DFT results

At the r²SCAN ΔSCF on r²SCAN+rVV10 geometries level, a surface Pd atom (bonded to 9 Pd, and to O of the adsorbate; level with the adsorbate-free surface's top heavy atom; one of 6 alike) beside reacted O3 (split into O2 (on Pd) and O (on Pd)) on clean (111) surface of palladium (coverage 0.95 × 10¹⁴ cm⁻²) (remark: other products may be lower) shows a Pd 3d5/2 core-level binding energy relative to E_F (calibrated against one experimental peak) of 335.50 eV, a Pd 3d5/2 chemical shift referenced to the substrate's own Pd 3d5/2 line of 0.41 eV, an initial-state Pd 3d5/2 chemical shift referenced to the substrate signal of 0.30 eV and a final-state contribution to the Pd 3d5/2 core-level shift relative to the substrate peak of 0.11 eV.